{"formula": "SrHfZnCd3Sb4", "sg": "Pm", "xc": "LAK", "remark": "doubtful: it includes the strain energy of another functional's geometry", "enthalpy of mixing ΔH_mix from the P2/m end members SrHfZn4Sb4 and SrHfCd4Sb4 [meV atom⁻¹]": -4.717}